NiCuSb2 (P-3m1) by PBEsol + Boltzmann transport (remark: the same calculation in r2SCAN missed its lab check) -> electron-phonon resistivity at 295 K along [100] 7.38 micro-ohm cm, ρ_ph along the c axis at 295 K 12.4 micro-ohm cm, direction-averaged phonon-limited resistivity at 295 K 8.54 micro-ohm cm
hexagonal intermetallic PdBi (P6_3/mmc) by RPBE + Boltzmann transport (remark: the same calculation in r2SCAN missed its lab check) -> electron-phonon resistivity at 295 K along [100] 12.3 micro-ohm cm, ρ_ph along the c axis at 295 K 16.2 micro-ohm cm, direction-averaged phonon-limited resistivity at 295 K 13.4 micro-ohm cm
cubic intermetallic AuGa2 (Fm-3m) by PBEsol + Boltzmann transport with electron-phonon scattering (remark: the same calculation in r2SCAN missed its lab check) -> phonon-limited electrical resistivity at 295 K 9.50 micro-ohm cm, EMFP at 295 K (ρλ product / phonon-limited resistivity) 10.8 nm
δ′-Al3Li (Pm-3m) by PBEsol + Boltzmann transport with electron-phonon scattering (remark: the same calculation in r2SCAN missed its lab check) -> phonon-limited electrical resistivity at 295 K 4.67 micro-ohm cm, EMFP at 295 K (ρλ product / phonon-limited resistivity) 17.1 nm
cubic W (Im-3m) by RPBE + Boltzmann transport -> phonon-limited electrical resistivity at 295 K 5.54 micro-ohm cm, phonon-limited electrical resistivity at 373 K 7.16 micro-ohm cm, phonon-limited electrical resistivity at 673 K 13.3 micro-ohm cm
orthorhombic intermetallic BaPd (Cmcm), setting with a shortest and b longest by PBEsol + Boltzmann transport with electron-phonon scattering (remark: the same calculation in r2SCAN missed its lab check) -> electron-phonon resistivity at 295 K along [100] 43.9 micro-ohm cm, electron-phonon resistivity at 295 K along [010] 39.2 micro-ohm cm, ρ_ph along the c axis at 295 K 17.7 micro-ohm cm, electron-phonon resistivity ρ_e-ph at 295 K (inverse of the orientationally averaged conductivity) 28.7 micro-ohm cm, EMFP at 295 K (ρλ product / phonon-limited resistivity) 21.3 nm
L12 NbZn3 (Pm-3m) by r2SCAN + Boltzmann transport (remark: this method missed its lab check) -> phonon-limited electrical resistivity at 295 K 11.5 micro-ohm cm, phonon-limited electrical resistivity at 373 K 14.9 micro-ohm cm, phonon-limited electrical resistivity at 673 K 27.4 micro-ohm cm
θ-NTa by r2SCAN + Boltzmann transport with electron-phonon scattering (remark: this method missed its lab check; its Fermi surface is small, so slight doping could change this greatly) -> electron-phonon resistivity at 295 K along [100] 27.5 micro-ohm cm, ρ_ph along the c axis at 295 K 44.8 micro-ohm cm, electron-phonon resistivity ρ_e-ph at 295 K (inverse of the orientationally averaged conductivity) 31.6 micro-ohm cm, EMFP at 295 K (ρλ product / phonon-limited resistivity) 77.5 nm
Li2AgIn (F-43m) by PBEsol + Boltzmann transport (remark: the same calculation in r2SCAN missed its lab check) -> phonon-limited electrical resistivity at 295 K 7.52 micro-ohm cm, phonon-limited electrical resistivity at 373 K 9.71 micro-ohm cm, phonon-limited electrical resistivity at 673 K 18.0 micro-ohm cm
MgAl2 (I41/amd) by PBEsol + Boltzmann transport (remark: the same calculation in r2SCAN missed its lab check) -> electron-phonon resistivity at 295 K along [100] 5.43 micro-ohm cm, ρ_ph along the c axis at 295 K 6.24 micro-ohm cm, direction-averaged phonon-limited resistivity at 295 K 5.68 micro-ohm cm
orthorhombic intermetallic CaAu (Cmcm), setting with a shortest and b longest by r2SCAN + Boltzmann transport with electron-phonon scattering (remark: this method missed its lab check) -> electron-phonon resistivity at 295 K along [100] 21.8 micro-ohm cm, electron-phonon resistivity at 295 K along [010] 18.4 micro-ohm cm, ρ_ph along the c axis at 295 K 9.94 micro-ohm cm, electron-phonon resistivity ρ_e-ph at 295 K (inverse of the orientationally averaged conductivity) 14.9 micro-ohm cm, EMFP at 295 K (ρλ product / phonon-limited resistivity) 9.19 nm
Hf2Al (I4/mcm) by r2SCAN + Boltzmann transport with electron-phonon scattering (remark: this method missed its lab check) -> electron-phonon resistivity at 295 K along [100] 64.6 micro-ohm cm, ρ_ph along the c axis at 295 K 29.4 micro-ohm cm, electron-phonon resistivity ρ_e-ph at 295 K (inverse of the orientationally averaged conductivity) 46.2 micro-ohm cm, EMFP at 295 K (ρλ product / phonon-limited resistivity) 2.88 nm